DFT results

* ordered LiSrP0.5As0.5 in Pmm2, orthorhombic: DFT-PBE computed E_gap 0.7 eV
* Mg2CdWTe6 in Fm-3m: PET-OMAD-S (machine-learned potential) V/N 32 Å³ per atom
* CdInGaO4 in Imma, orthorhombic, (100) biaxial strain, ε = -0.75%: HSE06@PBE computed E_gap 2.5 eV
* BiSbS3, 2D sheet: HSE06@PBE computed direct band gap 1.404 eV
* GeSc2Se2Te2 in I-4m2, +2% biaxial strain in the (001) plane: DFT-PBEsol V/N 26 Å³ per atom
* Mo2SSe3, sheet: r²SCAN+rVV10 heat of formation -0.8 eV/atom
* ordered In0.2Ga0.4Al0.4P in Cm, monoclinic: DFT-r2SCAN V/N 21 Å³ per atom
* HfZr5N6 in C2/m, monoclinic: DFT-PBEsol unit-cell parameter a 5.565 Å, b lattice parameter 9.644 Å, c lattice constant 5.563 Å, crystal density 8.478 g/cm³, mean distance to the closest neighbouring atom 2.251 Å, lattice angle β of the conventional cell 109.5 degrees
* Ca2ZrPbO6 in P4/mmm: PET-OMat-S (machine-learned potential) frequency of the lowest Γ-point optical mode (negative values denote imaginary frequencies) -230.5 cm-1
* ordered YSc0.5In0.5N2 in R3m, rhombohedral: PET-MAD-S 1.6+D3(BJ) (machine-learned potential) (remark: without LO-TO splitting) highest optical phonon frequency at Γ 620 cm-1
* Fe3Pt2 in P4/mmm, tetragonal, ferromagnetically ordered: DFT-PBEsol magnetic moment per atom 1.8 μB/atom
* Sn2Zn3O5 in Imm2, orthorhombic: DFT-PBE (remark: doubtful) hole effective mass (harmonic mean over directions) 1.726 m_e